Within r²SCAN+rVV10, monoclinic K2Li2NpTe4 (C2/m) is found to have a nearest neighbours (Li–Te) of 2.74 Å, a nearest neighbours (Np–Te) of 3.06 Å and a nearest neighbours (K–Te) of 3.56 Å.

antiperovskite Nd3PbN was studied in r²SCAN+rVV10, where its colour CIELAB (L*) equals 72, its colour CIELAB (a*) equals 3, its colour CIELAB (b*) equals 0.00 and its colour CIELAB (C*) equals 3.

monoclinic Tl2AgCrS4 (C2/c) was studied in HSE, where its computed least direct gap equals 0.69 eV.

BaMg2Si (P4/nmm) was studied in r²SCAN, where its interband ε2 (3 eV) equals 13 and its interband ε2 (5 eV) equals 4.7.

monoclinic LiSrGaP2 (C2/m) was studied in r²SCAN, where its mean Bader charge (Li) equals 0.86 e, its mean Bader charge (Sr) equals 1.46 e, its mean Bader charge (Ga) equals 0.78 e and its mean Bader charge (P) equals -1.55 e.

Within r²SCAN, Cu6ScO8Cl (Fm-3m) is found to have a field gradient Vzz (O) of -10.1 ×10²¹ V/m², a field gradient's asymmetry (O) of 0.06, a quadrupole coupling size (O) of 6.22 MHz and a highest NQR line (O) of 1.87 MHz.

orthorhombic ZrAsTe (Immm) was studied in r²SCAN, where its formation energy equals -1.0 eV/atom.

orthorhombic Sc2Zn3Ge3 (Pmmm) was studied in r²SCAN, where its shear modulus equals 39.1 GPa, its Young's modulus equals 102 GPa, its Poisson ratio equals 0.31, its density equals 6.28 g/cm³, its hydrostatic bulk modulus equals 87.5 GPa and its universal anisotropy index equals 0.54.

Within r²SCAN, orthorhombic LaCeNi2Ge4 (Amm2) is found to have a magnetic moment of 0.0 μB/atom.

monoclinic BiSiF7 (P21) was studied in r²SCAN, where its shear modulus equals 31.4 GPa, its Young's modulus equals 77.5 GPa, its Poisson ratio equals 0.23, its density equals 5.18 g/cm³, its hydrostatic bulk modulus equals 45.1 GPa and its universal anisotropy index equals 2.1.

Within r²SCAN, orthorhombic Yb2In (Pnma) is found to have a unscreened plasma energy of free electrons of 1.70 eV, a least unscreened plasma energy over polarisations of 1.46 eV, a lowest plasmon of 11.48 eV, a plasmonic quality −ε1/ε2 at 633 nm of 0.24, a sunlight absorbed by an opaque piece of 42 % and a daylight through a 10 nm film of 28 %.

orthorhombic Ba3BP3O12 (Ibca) was studied in r²SCAN, where its formation energy equals -3.0 eV/atom.

trigonal Ba3Ti2NbO9 (P-3m1) was studied in r²SCAN+U (remark: metallic, and in good metals electrons carry most of the heat), where its bulk over shear modulus equals 1.61, its longitudinal sound speed equals 7.09 km/s, its transverse sound speed equals 4.13 km/s, its mean sound speed equals 4.58 km/s, its Debye temperature equals 578 K and its minimum lattice thermal conductivity equals 1.5 W/(m K).

Within r²SCAN+rVV10, trigonal RbCaBiI6 (P312) is found to have a computed band gap of 3.1 eV.

Within r²SCAN, VPt6Sn (P4/mmm) is found to have a nearest neighbours (Pt–Pt) of 2.74 Å, a nearest neighbours (V–Pt) of 2.74 Å and a nearest neighbours (Pt–Sn) of 2.80 Å.

Within r²SCAN, orthorhombic PdAs2O6 (Pmna) is found to have an electrons per atom (filled shells, O 2p) of 4.9 and a band centre from the valence band top (filled shells, O 2p) of -3.96 eV.